First-principles data

According to r2SCAN molecular dynamics, a recoiling O atom in SiO2 (α-quartz structure, bonded to 2 Si, 180-atom cell at 0 K, kicked about 3° off the line of one of its bonds, towards that neighbour, 3° from pointing at a bonded neighbour, 71° from the c axis, on a line that passes 0.1 Å from the Si atom 1.6 Å ahead) (remark: this method missed its lab check in oxides; the pseudopotentials are a few % off in the closest collision; from the kinematics of one head-on collision with a free atom) has a lowest Xe ion impact energy that can deliver the threshold recoil for any residual damage of 127 eV and a minimum electron kinetic energy to reach the recoil threshold for any residual lattice damage of 281 keV.

According to r2SCAN molecular dynamics, the Sb PKA in cubic AlSb [F-43m] (bonded to 4 Al, 144-atom cell at 0 K, kicked about 3° off [-1-1-1], 3° from pointing at a bonded neighbour, on a line that passes 0.1 Å from the Al atom 2.7 Å ahead) (remark: not checked against measurements; the damage lies in a narrow window, as a stronger kick left none; from the kinematics of one head-on collision with a free atom) has a lowest Xe ion impact energy that can deliver the threshold recoil for any residual damage of 10.4 eV and a minimum electron kinetic energy to reach the recoil threshold for any residual lattice damage of 411 keV.